First-principles data

1. InSiPSe (R3m): HSE06 hybrid DFT complexity factor of the electrons in HSE06 14.2, electron mass in HSE06, in the lightest direction 0.29 mₑ, electron mass in HSE06, in the heaviest direction 0.98 mₑ, least vertical distance from the electrons' band to the next, near its edge, in HSE06 0.56 eV, assured complexity factor of the electrons in HSE06 6.1, assured density-of-states mass of the electrons in HSE06 1.16 mₑ